Simulation summary

gas-phase dissociation WO2(NEtMe)2⁺ → WO(NEtMe)2 + O⁺
functional: ωB97M-V//ωB97X-D3(BJ)
remark: not checked against measurements
dissociation energy (T = 0 K): 12.77 eV

gas-phase dissociation C6F14⁻ (much stretched) → CF3CF2CF2CF2CF2CF2⁻ + F, parent molecule: perfluorohexane
functional: ωB97M-V//ωB97X-D3(BJ)
remark: not checked against measurements
dissociation energy (T = 0 K): 3.24 eV